crystal & space group & theory & crystallographic density D_x [g/cm³] & energy above the convex hull of competing phases [meV per atom] & crystal binding energy relative to isolated atoms [eV/atom] & density of states at the Fermi level [per eV per atom] \\
\hline
AgGeMg2PdSb & R3m & r²SCAN+rVV10 & 6.25 & 87 & 3.35 & 0.40 \\